1. clean W(110) surface, one impact of a neutral 50 eV Ar atom, normal impact on a slab at 0 K, aimed 0.1 Å off center in the widest gap between top atoms, with top W atoms 1.57 and 1.73 Å off the incident axis, signed depth from the topmost host atom, negative outward: r2SCAN molecular dynamics (remark: one trajectory, not a mean) projectile depth at 28.1 fs -0.10 Å, projectile depth at 34.8 fs 0.53 Å, projectile depth at 39.3 fs 0.83 Å, projectile depth at 61 fs 0.06 Å, projectile depth at 93 fs -1.62 Å, projectile depth at 112.5 fs -2.77 Å
2. adsorbate-free buckled-dimer Ge(100)-p(2×2) surface, one impact of a neutral 50 eV Ar atom, normal incidence, b = 0.78 Å and 1.28 Å to Ge atoms at 3.0 Å and 4.4 Å below the top respectively, Ts = 0 K: r²SCAN (remark: not checked against measurements; not converged with the k-mesh; one trajectory, not a mean) lasting change in total energy on going from the undisturbed target and free incident particle to the relaxed target plus any departed particles at rest 12.22 eV
3. reaction NiCp(NO)* → Ni(cyclo[CCHCHCHCH])(NO)* + H* on Si-terminated NiSi2(111) precovered with 7.8 Cl per nm², slab cell with a surface area of 1.15 nm²: r2SCAN+rVV10//rev-vdW-DF2 (remark: the same calculation in rev-vdW-DF2 missed its lab check on clean surfaces' barriers; an adsorbed state may be short-lived; the surface itself rearranges; the layer rearranges into a higher form than its reference, and a lower one may exist) activation barrier relative to the adsorbed reactant 2.35 eV
4. Zn(C2H5)2 adsorbed on the Mo(110) surface precovered with 5.3 × 10^14 Br atoms/cm², slab cell with a surface area of 1.12 nm²: r2SCAN+rVV10//rev-vdW-DF2 (remark: the same calculation in rev-vdW-DF2 missed its lab check on clean surfaces; the layer rearranges into a higher form than its reference, and a lower one may exist) adsorption energy ΔE_ads (exothermic negative) -1.48 eV